First-principles data

According to HSE06 with spin-orbit coupling where it matters, at 300 K, Ho2OCl3 (C2/m) (remark: without spin-orbit coupling) has an electron density-of-states effective mass (HSE06) of 2.82 m0.
According to HSE06 with spin-orbit coupling where it matters, at 300 K, BaNiO2 (Cmcm) (carriers: electrons) has an electron density-of-states effective mass (HSE06) of 1.25 m0.
At the HSE06 with spin-orbit coupling where it matters, at 300 K level, Si2O3Cl2 (R-3) (carriers: electrons) shows an electron density-of-states effective mass (HSE06) of 0.51 m0.
At the HSE06 with spin-orbit coupling where it matters, at 300 K level, ordered Ga0.5Al1.5O3 (R3) shows an electron density-of-states effective mass (HSE06) of 0.39 m0.
According to HSE06 with spin-orbit coupling where it matters, at 300 K, spinel magnesium gallium oxide has an electron density-of-states effective mass (HSE06) of 0.31 m0.
According to HSE06 with spin-orbit coupling where it matters, at 300 K, Cu2MgAl3PS5 (P-4) (carriers: both) has an electron density-of-states effective mass (HSE06) of 0.59 m0 and a HSE06 hole DOS mass of 5.71 m0.
According to HSE06 with spin-orbit coupling where it matters, at 300 K, strontium dialuminate (C2/c) (carriers: electrons) has an electron density-of-states effective mass (HSE06) of 0.43 m0.
At the HSE06 with spin-orbit coupling where it matters, at 300 K level, Nd2ThO4Te (P4/mmm) (remark: without spin-orbit coupling) shows an electron density-of-states effective mass (HSE06) of 6.39 m0.
According to HSE06 with spin-orbit coupling where it matters, at 300 K, YAuO2 (R-3m) has an electron density-of-states effective mass (HSE06) of 1.05 m0.
At the HSE06 with spin-orbit coupling where it matters, at 300 K level, CaC2-II (C2/c) shows an electron density-of-states effective mass (HSE06) of 0.56 m0.
According to HSE06 with spin-orbit coupling where it matters, at 300 K, beta-GaAlO3 has an electron density-of-states effective mass (HSE06) of 0.35 m0.
According to HSE06 with spin-orbit coupling where it matters, at 300 K, BaGa4O7 (P63/m) (carriers: electrons) has an electron density-of-states effective mass (HSE06) of 0.32 m0.